Compound & Symmetry & System & Theory & Total net spin on magnesium atoms [electrons] & Total net spin on nickel atoms [electrons] & Total net spin on oxygen atoms [electrons] \\
\hline
MgO (magnesium oxide) & Fm$\bar{3}$m, #225 & Ni$_{\mathrm{Mg}}$, charge +1, spin 1/2, about D4h symmetry & HSE & 0.01 & 0.93 & 0.06 \\